1. Y₇Pt₃ (P6₃mc, hexagonal): r2SCAN meta-GGA largest local moment 0.21 Bohr magnetons, μ_0M_s 0.11 T, spin polarization ratio at the Fermi energy (absolute value) 24 %
2. Th3P4-type La₃S₄: r2SCAN meta-GGA ω_log (r2SCAN) 11.7 meV, r2SCAN London penetration depth λL in the clean limit 151 nm, clean-limit coherence length (r2SCAN) 5 nm, relative width of the superconducting gap distribution on the Fermi surface (r2SCAN functional) 14 %, λep⟨(ħω)²⟩ with the r²SCAN functional 360 meV²
3. beta-ZrSi: r2SCAN meta-GGA G 98 GPa, elastic modulus (E) 242 GPa
4. Sc₂SnTe₄ (Pnma, orthorhombic), (100) surface plane: r2SCAN meta-GGA ionization potential 5.06 eV
5. KPbIO₆ (P312, trigonal): HSE06 hybrid DFT high-frequency dielectric constant 3.03, lowest optical phonon frequency at Γ 91 cm^-1, ω_max(Γ) with LO–TO splitting 725 cm^-1
6. inverse Heusler Fe2CoSi (F-43m): r2SCAN meta-GGA density 7.67 g/cm³, energy relative to competing phases 13 meV per atom, E_coh per atom 4.99 eV atom⁻¹, density of states at the Fermi energy 0.55 per eV per atom
7. AgCdAlTe₃ (C222, orthorhombic): an optimally tuned hybrid with spin-orbit coupling calculated bandgap 1.78 eV
8. KAlTe₂ (I4/mcm, tetragonal): Boltzmann equation in r2SCAN Wigner coherence term as a fraction of the total lattice thermal conductivity at room temperature (r2SCAN, Boltzmann transport) 4.80 %, κL,max/κL,min at room temperature (r2SCAN, BTE) 4.61, minimum principal component of κph(300 K) from the BTE at the r²SCAN level 0.84 W/mK, average phonon linewidth-to-frequency ratio at room temperature from the Boltzmann transport equation with r2SCAN 1.94 %, mean phonon thermal conductivity at room temperature calculated with the r2SCAN functional 1.8 W/mK
9. Tb₂NCl₂ (P3̄m1, trigonal): r2SCAN+D4 E_form -2.33 eV atom⁻¹
10. Heusler Co2MnSi (Fm-3m), double counting: fixed, bands: r2scan, kelvin: 600, wavelength: 5000: r2SCAN+DMFT at 600 K with a fixed double counting paramagnetic gap from the DMFT optics calculation 0.0 eV, 5000 nm optical reflectivity within DMFT 79 %, DMFT-calculated linear absorption coefficient for 5000 nm light 21.1 per μm, DMFT optical spectral weight below 0.5 eV relative to band theory 39 %, solar absorptance αs of a planar surface (DMFT) 43 %, DMFT-calculated visible light transmission (VLT) through a 10 nm metal layer 18 %; vs measured: Co2MnSi (full-Heusler, Fm-3m): band gap = 0 eV (metallic, no gap)
11. HfN (P6₃/mmc, hexagonal): r2SCAN meta-GGA bulk modulus 274 GPa; vs measured: HfN (rock salt, Fm-3m): bulk modulus = 306 GPa (from single-crystal elastic constants)
12. TbAu₂Si₂ (I4/mmm, tetragonal): r2SCAN meta-GGA density 11.01 g/cm³, energy relative to competing phases 1 meV per atom, density of states at the Fermi energy 0.23 per eV per atom
13. LiYB12 (Fm-3m), (211) surface: r2SCAN meta-GGA surface energy 2.22 J/m^2
14. zincblende ZnO, temperature: 300: HSE06 hybrid DFT BTE-calculated κ_latt in the direction of easiest heat flow at room temperature (DFT-HSE06) 59.70 W/mK, directionally averaged lattice thermal conductivity κL of the isotopically pure crystal at room temperature from the HSE06 phonon BTE 66.98 W/mK, four-phonon scattering fraction for heat-carrying phonons at room temperature (BTE, HSE06) 11.4 %, HSE06 BTE mean free path Λ50 at 50% thermal conductivity accumulation at room temperature 152.6 nm, BTE-calculated a-axis lattice thermal conductivity κL at room temperature at the HSE06 level 59.70 W/mK, lattice contribution to the thermal conductivity along b at room temperature (Boltzmann transport, HSE06 hybrid functional) 59.70 W/mK; vs measured: ZnO (wurtzite, P63mc): thermal conductivity = 60 W/(m K) (in the basal plane)
15. LiVN₂ (Pna2₁, orthorhombic): HSE06 hybrid DFT calculated bandgap 2.28 eV
16. wurtzite-derived Mg₂SbN₃: an optimally tuned hybrid with spin-orbit coupling calculated bandgap 3.11 eV
17. Pr₄AgTe₃ (Cmmm, orthorhombic): r2SCAN+rVV10 mean atomic volume 31.9 Å³ per atom
18. Ba₂MgO₃ (C2/c, monoclinic): a photodiode's simulation (drift-diffusion, with HSE06's gap and AMSET on r2SCAN's bands) bandwidth-efficiency product (BEP) 0.00 GHz, quantum efficiency under 248 nm illumination 0.00 %
19. HfSi₂O₆ (C2/c, monoclinic): r2SCAN meta-GGA electronic contribution to the dielectric constant from r2SCAN 2.93
20. KZnBe₃F₉ (P6̄c2, hexagonal): r2SCAN+rVV10 net magnetization 0.00 Bohr magnetons per atom
21. PbTm₂S₄ (Pnma, orthorhombic), (100) surface plane: r2SCAN meta-GGA surface energy 0.43 J/m^2
22. TaBSe (R3̄m, rhombohedral): r2SCAN+rVV10 calculated bandgap 0.00 eV
23. calcium-ferrite-type CaCo₂O₄: Boltzmann equation in the hybrid HSE06 coherence (tunnelling) conductivity normalised to total κL at room temperature (HSE06 + BTE) 2.00 %, HSE06 Boltzmann-transport lattice thermal conductivity anisotropy (highest/lowest direction) at room temperature 2.85, smallest principal value of the HSE06 BTE lattice thermal conductivity tensor at room temperature 18.30 W/mK, mean ratio of phonon linewidth to phonon frequency at room temperature from the Boltzmann equation with HSE06 force constants 0.60 %, mean phonon thermal conductivity at room temperature from Boltzmann transport with the HSE06 hybrid functional 29.89 W/mK, isotropically averaged κph for 20 nm grains at room temperature at the HSE06 level 9.63 W/mK
24. YB₆ (Pm3̄m, cubic): r2SCAN meta-GGA E_form -0.46 eV atom⁻¹